Within r2SCAN meta-GGA, B11 TiAu (under uniaxial strain of +2.4% in the [001] direction) is found to have a mean transverse strain of -0.891 %.
orthorhombic Ba$_{3}$SrCa$_{4}$Sb$_{4}$ [Amm2, No. 38] was studied in DFT (PBEsol), where its bulk modulus equals 33 GPa.